Computed values

With r2SCAN, against HSE06's band edges, we obtain for interstitial Sb in BeCN2 in I-4m2 a donor depth below Ec of 2.55 eV, an EA − EV of 2.78 eV and a deepest defect transition level, from the nearer of the VBM and CBM of 2.46 eV. With HSE06 with spin-orbit coupling where it matters, at 300 K, we obtain for HgZn4S5 in R3m a hole density-of-states effective mass (HSE06) of 2.28 m0. Calculations on carbon dioxide in Pa3̄ with HSE06 hybrid DFT yield a calculated bandgap energy of 8.73 eV. Calculations on ReBe16Sn15As32 in P-4 with r2SCAN meta-GGA yield a theoretical density of 5.30 g/cm3, an energy above the lowest-energy combination of other phases of 38 meV atom⁻¹ and an E_coh of 3.48 eV per atom.